Simulation summary

Ti-doped polar orthorhombic ZrO<sub>2</sub> (Pca2₁) with Ti on 6.25% of cation sites ((111)-oriented film, ε = -2% (biaxial), one Zr<sub>30</sub>Ti<sub>2</sub>O<sub>64</sub> special quasirandom structure, monodomain, x1 along the long cell axis, x3 along P referenced to fluorite) was studied in DFT-PBEsol (remark: not checked against measurements), where its stiffness coefficient C11 equals 401 GPa, its stiffness coefficient C22 equals 380 GPa, its stiffness coefficient C33 equals 355 GPa, its stiffness coefficient C23 equals 127 GPa, its stiffness coefficient C13 equals 125 GPa and its stiffness coefficient C12 equals 168 GPa.